Simulation summary

transition-state theory on ωB97M(2)//PBE0-D3(BJ) run on the gas-phase reaction WO(OiPr)4 → WO(OH)(OiPr)3 + propene (remark: not checked against measurements) finished: log10 k_uni (s⁻¹) in the high-pressure limit at 200 °C = -10.9, log10 k_uni (s⁻¹) in the high-pressure limit at 300 °C = -6.6, log10 k_uni (s⁻¹) in the high-pressure limit at 400 °C = -3.6
transition-state theory on rev-vdW-DF2//r2SCAN+rVV10 run on amorphous Al2O3 with 7.2 × 10¹⁴ F atoms/cm², MoOCl4 adsorbed, 1.11 nm² surface unit cell, gas-phase pressure of 10 Pa (remark: not checked against measurements; includes a rearrangement of the surface; one patch of a glass that a learned potential made; the slab has a lower form) finished: log10 of the equilibrium fractional coverage by the intact molecule at 250 °C, ignoring reactions = -3.8
PBEsol ΔSCF on HSE06 geometries run on HfO2 on Si(001) with a nitrided SiO2 interfacial layer, O atom (bonded to 2 Si at 1.62 to 1.72 Å with an angle of 144°; 3.4 Å from the defect's centre; 1.2 Å into the amorphous SiO2 from the Si/SiO2 interface at the channel's lower face) at a Si dangling bond (backed by three Si) (charge -1; 0.2 Å into the Si from the Si/SiO2 interface at the channel's lower face) in a stack (remark: atoms' shifts narrowly missed their lab check; one small model of the interface) finished: O 1s core-level shift (CLS) referenced to the mean binding energy within the a-SiO2 on the channel's upper side in the absence of the defect = -0.64 eV, initial-state part of the O 1s shift (relative to the mean line inside the amorphous SiO2 on the channel's upper face without the defect) = 0.02 eV, final-state (screening) part of the O 1s shift (relative to the mean line inside the amorphous SiO2 on the channel's upper face without the defect) = -0.66 eV
r2SCAN with HSE06 band edges run on rhombohedral yttrium oxyfluoride, point defect H_F (remark: the host's gap may be too narrow) finished: charge-state transition level (2+/0) referenced to the VBM = 3.04 eV, charge-state transition level (2+/0) under the CBM = 3.60 eV